Simulation summary

| formula | space group | system | method | remark | on-site force constant of Li (softest direction) [eV/Å²] | on-site force constant of Li (intermediate direction) [eV/Å²] | on-site force constant of Li (stiffest direction) [eV/Å²] |
|---|---|---|---|---|---|---|---|
| 4H-silicon carbide | - | point defect Li_C, 4H structure, lithium shifted off the quasicubic carbon site to an interstitial-like position next to the vacancy, charge state -1 | HSE | from a small supercell, whose images affect the defect strongly | 5.7 | 11.8 | 11.8 |
| bixbyite In2O3 | Ia-3 | Li on In's site, C2-symmetric In site, charge -2 | r²SCAN | rough, as an atom is too loosely held to be harmonic | 1.5 | 2.4 | 2.7 |
| rhombohedral indium gallium zinc oxide | R3m, No. 160 | point defect Li_i, ordered cell, defect charge +1 | GGA-PBEsol | - | 3.8 | 4.6 | 5.0 |
| α-Ga2O3 | R-3c | interstitial Li, charge +1 | GGA-PBEsol | - | 3.3 | 3.3 | 13.1 |
| wurtzite AlN | P63mc | Li on Al's site, charge -2 | GGA-PBEsol | - | 5.3 | 6.2 | 6.2 |